Compound  Case  Functional  Remark  ¹⁷O isotropic hyperfine coupling constant [MHz]  ¹⁷O hyperfine coupling Axx (smallest-magnitude principal value) [MHz]  Oxygen-17 principal hyperfine parameter A of intermediate magnitude [MHz]  ¹⁷O hyperfine principal value (largest in magnitude) [MHz]
InGaZnO4 in a low-density amorphous state at 4.75 g/cm³  O atom (neighbours Zn at 1.94 Å (which has 4 O), Ga at 1.95 Å (4 O), In at 2.13 Å (5 O), In at 2.44 Å (5 O); 2.93 Å from the defect) at an O vacancy (charge +1; the missing O was bonded to 1 In and 3 Zn; nearest metals In at 2.1 Å, Zn at 2.1 Å, Zn at 2.4 Å, Zn at 3.0 Å and Zn at 3.1 Å)  HSE06 on r²SCAN geometries  not checked against measurements; a learned potential made the glass; it may ionize in a larger cell; this form is never the stable one in HSE06  -82.8  -76.7  -77.2  -94.6